First-principles data

Compound	Space group	System	Method	Result
PtK2Cl4	P4/mmm, #123	-	DFT-PBEsol	electron effective mass m* 0.86 mₑ
rhombohedral GeTe	-	under uniaxial strain of +2.4% in the [0001] direction, other dimensions fixed	DFT-PBE	lowest ω_opt(Γ) (< 0 if imaginary) 123.0 cm-1
CdKSb	P4/nmm, #129	biaxially strained by -2% in the (001) plane	DFT-PBEsol	energy difference ΔE with respect to the unstrained lattice 4.937 meV atom⁻¹; ⟨σ_∥⟩ (tension positive) -1.213 GPa
Al2AsP	F-43m	-	DFT-PBEsol	calculated minimum vertical band gap 1.293 eV